compound, symmetry, case, theory, length of the most stretched Ni–Si bond at 0% shear strain [angstrom], length of the most stretched Ni–Si bond at 1.4% shear strain [angstrom], length of the most stretched Ni–Si bond at 3.5% shear strain [angstrom], length of the most stretched Ni–Si bond at 7% shear strain [angstrom], length of the most stretched Ni–Si bond at 10.5% shear strain [angstrom], length of the most stretched Ni–Si bond at 14% shear strain [angstrom]
NiSi, Pnma, "MnP-type structure, axes b < a < c, in shear on (010) along [100], other stresses relaxed", r²SCAN, 2.389, 2.407, 2.437, 2.494, 2.560, 2.651